K1 La1 Rb1 Te4 Y1 [P2/m], biaxial ε∥ = +0.8%, (001) plane; HSE06; volume: 39.0 Å³ per atom
Ge3Si3C2 [Pmm2]; PET-OMat-S (machine-learned potential); volume: 16.2 Å³ per atom